DFT results

| formula | symmetry | system | theory | result |
|---|---|---|---|---|
| tetragonal Ag4S3 | I41/amd | - | HSE06 hybrid DFT | density of electronic states g(E) within roughly 0.4 eV on either side of the Fermi level 0.352 states/eV per atom |
| monoclinic Al2Pt2Ir | C2/m | - | rev-vdW-DF2 | density of electronic states g(E) within roughly 0.4 eV on either side of the Fermi level 0.243 states/eV per atom |
| tetragonal GaAlTa8Ge2 | P422 | +2.4% biaxial strain parallel to (001) | r²SCAN+SOC | density of electronic states g(E) within roughly 0.4 eV on either side of the Fermi level 0.544 states/eV per atom; E_strained − E_unstrained 23.17 meV atom⁻¹; ⟨σ∥⟩ (tension positive) 8.974 GPa |
| ZrSc7Bi4 | I-42m | - | DFT (PBEsol) | density of electronic states g(E) within roughly 0.4 eV on either side of the Fermi level 0.891 states/eV per atom; Voigt–Reuss–Hill shear modulus 35.56 GPa; E_VRH 91.93 GPa; elastic stiffness c11 138.8 GPa; elastic stiffness c12 27.29 GPa; elastic stiffness c13 44.80 GPa |